Simulation summary

Crystal	Symmetry	Functional	Remark	Mixing energy relative to Sr₂V₂O₇ and Ba₂V₂O₇ in the C2/m structure [meV/atom]
monoclinic V₂SrBaO₇	C2	PET-MAD-S 1.6 (machine-learned potential)	doubtful: the cell and its end members may not have kept one structure	-0.432